{"formula": "La2O2Te5", "sg": "Cmcm", "xc": "rev-vdW-DF2", "volume [Å³ per atom]": 27.6}
{"formula": "CaZn2", "sg": "P63/mmc, no. 194", "xc": "anisotropic Eliashberg theory in r²SCAN", "superconducting temperature by anisotropic Eliashberg theory in r2SCAN [K]": 0.4}